Task: estimate the HSE06 on r2SCAN geometries result for an O atom (bonded to 1 Ga and 3 Zn; 3.46 Å from the defect) at interstitial H (charge -1; as a hydroxyl; nearest metals Zn at 2.5 Å, In at 2.5 Å, In at 2.7 Å, Zn at 2.7 Å and Zn at 2.8 Å) in amorphous InGaZnO$_{4}$ generated with a cooling rate of 270 K/ps (remark: such values missed their lab check; a learned potential made the glass; the structure isn't a minimum in HSE06; it may ionize in a larger cell; metals trap two of the electrons, and in HSE06 such forms are almost never as stable as charge +1; includes a lasting rearrangement of the glass).
Answer: ¹⁷O quadrupole coupling constant (C_Q) -2.99 MHz